First-principles data

Q: What does DFT (r2SCAN) give for ruthenium replacing zinc (Ru_Zn) in zincite (zinc oxide) (in its lowest form at each charge) (remark: not checked against measurements)?
A: The relaxation volume (charge +1, Fermi level at the valence band top) is 8.3 Å³, the relaxation volume (charge +1, Fermi level at the conduction band bottom) is 10.0 Å³, the slope of the formation energy with tensile biaxial strain in the (001) plane (charge +1, Fermi level at the valence band top) is -89 meV/% and the slope of the formation energy with tensile strain under uniaxial stress along [100] (charge +1, Fermi level at the valence band top) is -23 meV/%.